ωB97M-V/C-PCM//B3LYP-D4 gives the Si(NH₂)₃-NH₂ + HCl reaction in water (Si–N bond breaking, silicon nitride cluster model) (3 further explicit waters, etchant at 1 mol/L, its parts already together, direct path with no adduct) (remark: this method missed its lab check; a lower path may exist; ωB97M-V's Si-N barriers are far below those from measured etch rates) a Gibbs free energy barrier at 25 °C (largest rise from the reactants or any preceding minimum) of 59.1 kJ/mol and a log10 of the Eyring rate constant per bond (s⁻¹) at 25 °C and 1 M preassociated etchant of 2.4.
LAK + Boltzmann transport with a constant mean free path predicts that L12 TaIr₃ [Pm-3m, No. 221] (r2SCAN structure) (remark: not checked against measurements) has a transverse orbital magnetoresistance Δρ/ρ at Bλ = 100 T nm (averaged over three axes) of 0.28 %, a transverse orbital magnetoresistance Δρ/ρ at Bλ = 1000 T nm (averaged over three axes) of 22 %, an orbital contribution to the longitudinal magnetoresistance at Bλ = 100 T nm, averaged over x, y and z of 0.029 % and an orbital contribution to the longitudinal magnetoresistance at Bλ = 1000 T nm, averaged over x, y and z of 0.68 %.